DFT results

Formula & Space group & Functional & Remark & Formation energy per atom [eV per atom] \\
\hline
CaNi2SiAs & No. 107 & LDA & - & -0.77 \\
NbWC & No. 156 & r2SCAN & - & -0.36 \\
NaRbZnS2 & No. 156 & LDA & doubtful: it includes the strain energy of another functional's geometry & -0.91 \\
Be2CdZn2Se5 & No. 160 & SOGGA11 & doubtful: it includes the strain energy of another functional's geometry & -0.59 \\
Cs2KMoBr4F2 & No. 139 & PBEsol & - & -1.81 \\
Y6ZnAg & No. 139 & MS-B86bl & - & -0.16 \\
Zn3Se2Te & No. 156 & r2SCAN & - & -0.73 \\
VRuPtAu & No. 47 & WC & doubtful: it includes the strain energy of another functional's geometry & -0.08 \\
Cs3TeO3F3 & R3 & r2SCAN & - & -2.15 \\
ordered In0.5Al0.5P0.5Sb0.5 & No. 25 & PBEsol & - & -0.20 \\
Rb2Pb2STe2 & C2/m & PBEsol & - & -0.64 \\
ScAlBi2O6 & No. 8 & LDA & - & -2.38 \\
Al2ScPd2 & No. 12 & HSE06 & - & -0.95 \\
Cd2MnS3 & P63mc & SOGGA & not the ground state & -0.50 \\
LiNiBr4 & No. 82 & r2SCAN & - & -0.92 \\
Ga2AlBN4 & No. 111 & r2SCAN & - & -0.84 \\